Calculated properties

- GaIrRuZr [F-43m, #216]: GW (G0W0 from HSE06) computed band gap 0.08 eV
- Na [Im-3m, #229]: rVV10 modulus of elasticity in shear (isotropic) 2.98 GPa, E_iso 8.02 GPa, isotropic Poisson's ratio 0.344, C11 9.6 GPa, C12 8.1 GPa, C13 8.1 GPa [experiment: shear modulus = 2.52 GPa (bcc), Young's modulus = 6.8 GPa (bcc, 298 K), Poisson's ratio = 0.342 (bcc), C11 = 7.3 GPa (cubic, single crystal, 298 K, adiabatic), C12 = 6.25 GPa (single crystal, 298 K)]
- Mn2RhTe6 [P-31m]: r2SCAN + spin-orbit coupling magnetocrystalline anisotropy constant 1.37 MJ/m³, E_MAE 0.99 meV per magnetic atom
- BaAgVS4 [P21/m], electrons: HSE06 + spin-orbit coupling S (900 K, doping 1e+18 cm⁻³) -769 μV/K, S (900 K, doping 1e+19 cm⁻³) -571 μV/K, S (900 K, doping 1e+20 cm⁻³) -374 μV/K, S (900 K, doping 1e+21 cm⁻³) -186 μV/K
- VMgSi2O6 [C2/c, #15]: r2SCAN + spin-orbit coupling magnetocrystalline anisotropy constant 0.036 MJ/m³, E_MAE 0.025 meV per magnetic atom
- Au2Pt3Ba [P6/mmm, #191]: r2SCAN lowest unscreened intraband plasma energy over electric-field directions 3.56 eV
- RhFeF6 [R-3, #148]: r2SCAN + spin-orbit coupling iron orbital moment m_orb for S ∥ c 0.022 μ_B, local orbital moment on Fe for spin quantisation along the a axis 0.022 μ_B
- Ba3NF3 [P21/m, #11], antisite N on the F sublattice, Wyckoff position 2e at (0.01, 0.25, 0.11), chemical potentials fixed by the host's decomposition products: r2SCAN with HSE06 band edges (remark: further charges may be stable) defect formation energy with EF halfway between the VBM and CBM 1.36 eV